DFT results

r2SCAN meta-GGA predicts that cubic Hf4Fe7Si6 (Im-3m) (remark: metallic, and in good metals electrons carry most of the heat) has a Pugh's ratio B/G of 1.66, a longitudinal speed of sound of 5.75 km/s, a transverse elastic wave velocity v_t of 3.32 km/s, a mean sound speed of 3.69 km/s, a θ_Debye of 461 K and a κ_min of 1.2 W/(m K).
r2SCAN meta-GGA predicts that tetragonal Y2RhAu3Al4 (P-4m2) has an interband part of Im ε(ω) at a photon energy of 0.5 eV of 68, an interband part of Im ε(ω) at a photon energy of 0.75 eV of 46, an interband part of Im ε(ω) at a photon energy of 1 eV of 30, an interband part of Im ε(ω) at a photon energy of 1.25 eV of 22, an interband part of Im ε(ω) at a photon energy of 1.5 eV of 17 and an interband part of Im ε(ω) at a photon energy of 2 eV of 11.